Calculated properties

Hf2TiSe6 (C2/m), isolated sheet, 2 ML / r²SCAN / E_vac − E_CBM 5.4 eV
HgCd2ZnO4 (P3m1), (11-20) facet, 8.7 Å slab / vdW-DF2 / E_vac − E_CBM 5.2 eV
ordered HfSe0.75S1.25 (Cm), isolated sheet, 2 ML / LDA / E_vac − E_CBM 5.4 eV
InSbTe3, isolated sheet / PBE+D3(BJ) / E_vac − E_CBM 5.0 eV
ZnTiSb2 (R3m), isolated sheet, 3 ML / optB88-vdW (remark: doubtful) / E_vac − E_CBM 4.5 eV
LiCuO2 (C2/m), (100) facet, 7.5 Å slab / PBEsol / E_vac − E_CBM 5.7 eV
ordered ZnS0.5Se0.5 (Cm), (010) facet, 9.7 Å slab / r²SCAN / E_vac − E_CBM 3.4 eV
stishovite (SiO2) (P42/mnm), (100) surface, 6.3 Å film / LAK / E_vac − E_CBM 3.6 eV; vs experiment: SiO2 (amorphous): electron affinity 0.9 eV (298 K)
Cd2ZnS3 (C2), (100) facet, 6.0 Å slab / PBEsol / E_vac − E_CBM 4.0 eV
HgZnSSe (P3m1), (11-20) surface, 8.0 Å film / PBE / E_vac − E_CBM 4.3 eV
Te5Se (C2), (100) facet, 17.5 Å slab / LDA / E_vac − E_CBM 4.8 eV
ordered Zn0.5Cd0.5O, (110) slab, roughly 9 Å in thickness, a {100} face of the cubic parent, outermost cadmium substituted with strontium / HSE03 / E_vac − E_CBM 2.0 eV